DFT results

Q: What does PBEsol on r²SCAN+rVV10 geometries give for perovskite-phase BaTiO3 with Na occupying 1 of the Ba sites and Ta occupying 1 of the Ti sites in 8 formula units (one quasi-random cell, stress-free, space group Cm, pseudocubic axes a ≤ b ≤ c) (remark: not checked against measurements)?
A: The a-axis Born effective charge averaged over the Ti atoms is 6.25 e, the mean Born charge of titanium in the b direction is 6.25 e, the mean cc component of the Born effective charge tensor of Ti is 6.21 e, the a-axis Born effective charge averaged over the Ta atoms is 7.90 e, the mean Born charge of tantalum in the b direction is 7.90 e and the mean cc component of the Born effective charge tensor of Ta is 7.84 e.

Task: estimate the PBEsol on r²SCAN+rVV10 geometries result for K/Ta co-substituted Sr5Ti4O13 (Ruddlesden-Popper phase, 2 K replacing Sr and 2 Ta replacing Ti in 2 f.u.) (lowest arrangement found, stress-free, space group C2, the ideal Ruddlesden-Popper cell's axes a ≤ b) (remark: not checked against measurements).
Answer: a-axis Born effective charge averaged over the Ti atoms 6.89 e, mean Born charge of titanium in the b direction 6.89 e, mean cc component of the Born effective charge tensor of Ti 5.62 e, a-axis Born effective charge averaged over the Ta atoms 7.80 e, mean Born charge of tantalum in the b direction 7.81 e and mean cc component of the Born effective charge tensor of Ta 6.56 e

Task: estimate the PBEsol on r²SCAN+rVV10 geometries result for anatase-phase TiO2 in which 1 Zn and 1 W replace Ti atoms in a cell of 16 formula units (lowest arrangement found, stress-free, space group Pmm2, the ideal anatase cell's axes a ≤ b) (remark: not checked against measurements).
Answer: a-axis Born effective charge averaged over the Ti atoms 6.50 e, mean Born charge of titanium in the b direction 6.45 e, mean cc component of the Born effective charge tensor of Ti 5.52 e, a-axis Born effective charge averaged over the Zn atoms 2.70 e, mean Born charge of zinc in the b direction 2.89 e and mean cc component of the Born effective charge tensor of Zn 2.77 e

Task: estimate the PBEsol on r²SCAN+rVV10 geometries result for a rutile (100) TiO2/HfO2 SL (7 and 1 cation planes in turn, stress-free, space group P2/m, the ideal rutile cell's axes) (remark: not checked against measurements; the rutile cell can't hold a distortion that may lower it).
Answer: a-axis Born effective charge averaged over the Ti atoms 6.05 e, mean Born charge of titanium in the b direction 6.29 e, mean cc component of the Born effective charge tensor of Ti 7.64 e, a-axis Born effective charge averaged over the Hf atoms 7.32 e, mean Born charge of hafnium in the b direction 5.92 e and mean cc component of the Born effective charge tensor of Hf 6.10 e